When LiCaAlAs2 (space group P3m1) is calculated with AFQMC on cohesion (against r2SCAN), the cohesive energy correction ΔE_coh from AFQMC is -0.04 eV/atom.
We ran AFQMC on cohesion (against r2SCAN) on PbF4 (space group I4/mmm, No. 139) and found that its cohesive energy correction ΔE_coh from AFQMC is 0.06 eV/atom.
We ran AFQMC on cohesion (against r2SCAN) on MgLi2Br4 (space group Cmmm, No. 65) and found that its cohesive energy correction ΔE_coh from AFQMC is 0.11 eV/atom.
We ran AFQMC on cohesion (against r2SCAN) on CaBe2P2 (space group P-3m1) and found that its cohesive energy correction ΔE_coh from AFQMC is -0.10 eV/atom.
When CsRbO (space group R3m) is calculated with AFQMC on cohesion (against r2SCAN), the cohesive energy correction ΔE_coh from AFQMC is 0.02 eV/atom.
We ran AFQMC on cohesion (against r2SCAN+rVV10) on TlCl (space group Pm-3m) and found that its cohesive energy correction ΔE_coh from AFQMC is -0.03 eV/atom.
We ran AFQMC on cohesion (against r2SCAN+rVV10) on K3P (space group Fm-3m, No. 225) and found that its cohesive energy correction ΔE_coh from AFQMC is -0.12 eV/atom.
When CsCl-type TlBr (space group Pm-3m, No. 221) is calculated with AFQMC on cohesion (against r2SCAN+rVV10), the cohesive energy correction ΔE_coh from AFQMC is -0.03 eV/atom.
We ran AFQMC on cohesion (against r2SCAN) on high-temperature hexagonal Al2BaO4 and found that its cohesive energy correction ΔE_coh from AFQMC is -0.04 eV/atom.
When ordered In0.5Ga0.5N (space group I-42d, No. 122) is calculated with AFQMC on cohesion (against r2SCAN), the cohesive energy correction ΔE_coh from AFQMC is 0.12 eV/atom.
We ran AFQMC on cohesion (against r2SCAN) on CdPbTeO6 (space group P312, No. 149) and found that its cohesive energy correction ΔE_coh from AFQMC is 0.06 eV/atom.
We ran AFQMC on cohesion (against r2SCAN) on Li2PbMgO4 (space group I-4m2) and found that its cohesive energy correction ΔE_coh from AFQMC is 0.10 eV/atom.